Calculated properties

At the revTPSS level, SnCsICl2 (space group No. 123) (remark: doubtful: it includes the strain energy of another functional's geometry) shows a ΔE_mix vs. Pm-3m CsSnI3 and Pm-3m CsSnCl3 of 16.84 meV/atom.